{"formula": "Zn2Te3O7(TeO3)", "sg": "Pnma", "xc": "DFT-r2SCAN", "mh* along a [m₀]": 1.6, "effective mass of holes in the b direction [m₀]": 3.1, "hole effective mass along the c axis [m₀]": 28}
{"formula": "orthorhombic Na3Fe2S4", "sg": "Pnma", "xc": "DFT-r2SCAN", "K0 [GPa]": 27}
{"formula": "tetragonal Sr2PtTiO6", "sg": "I4/m", "xc": "DFT-r2SCAN", "electron effective mass [m₀]": 0.42}
{"formula": "tetragonal Y6ScIn", "sg": "P4/mmm", "xc": "DFT-r2SCAN", "remark": "metallic, and in good metals electrons carry most of the heat", "B/G ratio": 1.72, "longitudinal elastic wave velocity (vl) [km s⁻¹]": 4.14, "shear wave velocity [km s⁻¹]": 2.37, "average sound velocity [km s⁻¹]": 2.63, "T_Debye [K]": 252, "minimum lattice thermal conductivity [W m⁻¹ K⁻¹]": 0.51}
{"formula": "orthorhombic Mg8Ir2Pt", "sg": "Immm", "xc": "DFT-r2SCAN", "heat of formation [eV atom⁻¹]": -0.43}
{"formula": "K7SrBi2B15O30", "sg": "R32", "xc": "r2SCAN shifted to the HSE06 gap", "E_onset (direct absorption, α = 1/μm) [eV]": 5.36, "theoretical E_onset − Eg [eV]": 0.58, "E_onset (direct absorption, α = 10/μm) [eV]": 5.43, "direct optical absorption coefficient α at λ = 589 nm [per μm]": 0.00, "ideal solar cell efficiency η (thickness L = 0.5 μm, direct absorption) [%]": 0.0}
{"formula": "monoclinic Li2PaTe3", "sg": "C2/m", "xc": "r2SCAN+rVV10", "heat of formation [eV atom⁻¹]": -1.11}
{"formula": "cubic ZrAu2Zn", "sg": "Fm-3m", "xc": "DFT-r2SCAN", "stiffness matrix element C11 [GPa]": 156, "stiffness matrix element C12 [GPa]": 140, "stiffness matrix element C44 [GPa]": 40.1}
{"formula": "triclinic Cs4FeO3", "sg": "P-1", "xc": "r2SCAN+U+rVV10", "bandgap pressure coefficient αP [meV/GPa]": 164, "theoretical hydrostatic deformation potential of the gap (dE_g/dlnV) [eV]": -4.81, "theoretical direct band gap deformation potential ∂Eg,dir/∂ln V [eV]": -4.81, "normalized volume derivative of the magnetic moment, (V/M)(dM/dV)": 0.11, "bulk modulus (K) [GPa]": 29.3}
{"formula": "tetragonal LaNi4As3", "sg": "P4/mmm", "xc": "DFT-r2SCAN", "average volume per atom [Å3/atom]": 15.9}
{"formula": "orthorhombic TaVW", "sg": "Imma", "xc": "DFT-r2SCAN", "remark": "metallic, and in good metals electrons carry most of the heat", "B/G ratio": 2.36, "longitudinal elastic wave velocity (vl) [km s⁻¹]": 5.16, "shear wave velocity [km s⁻¹]": 2.69, "average sound velocity [km s⁻¹]": 3.01, "T_Debye [K]": 355, "minimum lattice thermal conductivity [W m⁻¹ K⁻¹]": 0.92}
{"formula": "Nb5AlSb2", "sg": "I4/mcm", "xc": "DFT-r2SCAN", "heat of formation [eV atom⁻¹]": -0.38}